| compound | case | functional | remark | mean energy of the majority-spin V d level in the valence band (above the valence band edge) [eV] | bottom of the majority-spin V d level in the valence band (above the valence band edge) [eV] | top of the majority-spin V d level in the valence band (above the valence band edge) [eV] | filling of the majority-spin V d level in the valence band [%] | share on V of the majority-spin V d level in the valence band [%] |
|---|---|---|---|---|---|---|---|---|
| Ge (Fd-3m) with V on 3.12% of the Ge sites (1.4×10²¹ cm⁻³) | periodic array of neutral dopants, at the undoped r2SCAN lattice, no spin-orbit coupling, conduction band edge taken at L | TASK on r2SCAN geometries | not checked against measurements; the valence band edge is ill-defined | -0.99 | -2.19 | -0.63 | 100 | 54 |